DFT results

## clean Ru(0001) compared with amorphous SiO<sub>2</sub> with an OH density of 4.1 nm⁻², initial uptake of bis(hexafluoroacetylacetonato)copper with no inhibitor, 10 Pa precursor partial pressure
transition-state theory on r2SCAN+rVV10 (no better than guessing on published processes) results
remark: this method missed its lab check on sticking probabilities; first steps on ideal surfaces, not a film's selectivity; one patch of a glass that a learned potential made; the slab has a lower form; this approach missed its lab check on selectivity; uptake on Ru(0001) may be too high
log10 of the ratio of the uptake rate on Ru(0001) to that on SiO<sub>2</sub> at 250 °C: 2.9
log10 of the ratio of the uptake rate on Ru(0001) to that on SiO<sub>2</sub> at 350 °C: 3.1